{"formula": "(101) surface of α-cristobalite SiO₂ with a single-silanol density of 4.9 nm⁻²", "case": "C atom (in C16H36MgN4; bonded to H, N and 2 C; one of 4 alike) of reacted bis(N,N'-diisopropylacetamidinato)magnesium (turned into C16H36MgN4 (with H2 from the slab, on O)), surface concentration Γ = 0.61 nm⁻²", "xc": "r2SCAN on r2SCAN+rVV10 geometries", "remark": "other products may be lower", "Bader charge on C in the ground state [e]": 0.40, "final-state partial charge on C from Bader analysis, including the charge of the core hole [e]": -0.74, "number of electrons gained by the adsorbate on core-hole formation from Bader analysis, which overestimates the charge transfer": 0.07, "range of initial-state C 1s core-level shifts among like atoms (max − min) [eV]": 0.44}
{"formula": "amorphous Al₂O₃ bearing 7.2 OH groups per square nanometer", "case": "C atom (bonded to 2 H, N and C) of intact adsorbed HNEtMe, surface concentration Γ = 0.90 nm⁻²", "xc": "r2SCAN on r2SCAN+rVV10 geometries", "remark": "one small patch, and a learned potential made the glass; the surface is metastable, as it has a lower form", "Bader charge on C in the ground state [e]": 0.34, "final-state partial charge on C from Bader analysis, including the charge of the core hole [e]": -0.78, "number of electrons gained by the adsorbate on core-hole formation from Bader analysis, which overestimates the charge transfer": 0.09}
{"formula": "hydroxylated (-111) surface of monoclinic HfO₂ with 2.3 terminal and 2.3 bridging OH groups per nm²", "case": "C atom (in C6H15HfN2; bonded to 2 H, N and C) of the adsorbed product of the step O-Hf(NEtMe)3* → O-Hf(NEtMe)(NMeCHMe)* + HNEtMe (earlier: Hf(NEtMe)4 binds at O-H and loses NEtMe as HNEtMe), surface concentration Γ = 0.76 nm⁻²", "xc": "r2SCAN on r2SCAN+rVV10 geometries", "remark": "the product may have lower forms", "Bader charge on C in the ground state [e]": 0.34, "final-state partial charge on C from Bader analysis, including the charge of the core hole [e]": -0.76, "number of electrons gained by the adsorbate on core-hole formation from Bader analysis, which overestimates the charge transfer": 0.15}
{"formula": "bare Ru(0001)", "case": "C atom (bonded to 3 H and Al, and to Ru of the surface; C-Al 2.11 Å, C-surface Ru 2.34 Å) of intact adsorbed AlMe3, coverage 0.99 per nm²", "xc": "r2SCAN on r2SCAN+rVV10 geometries", "remark": "at best metastable, as a reacted form is lower", "Bader charge on C in the ground state [e]": -0.56, "final-state partial charge on C from Bader analysis, including the charge of the core hole [e]": -1.30, "number of electrons gained by the adsorbate on core-hole formation from Bader analysis, which overestimates the charge transfer": 0.57}
{"formula": "Mo(110) (clean surface)", "case": "C atom (bonded to 3 H and C; C-C 1.52 Å) of intact adsorbed ZnEt2, surface concentration Γ = 0.89 nm⁻²", "xc": "r2SCAN on r2SCAN+rVV10 geometries", "remark": "at best metastable, as a reacted form is lower", "Bader charge on C in the ground state [e]": -0.04, "final-state partial charge on C from Bader analysis, including the charge of the core hole [e]": -1.12, "number of electrons gained by the adsorbate on core-hole formation from Bader analysis, which overestimates the charge transfer": 0.55}
{"formula": "bare TiN(100)", "case": "C atom (bonded to 2 H, N and C; one of 3 alike) of intact adsorbed NEt3, coverage 0.86 per nm²", "xc": "r2SCAN on r2SCAN+rVV10 geometries", "Bader charge on C in the ground state [e]": 0.34}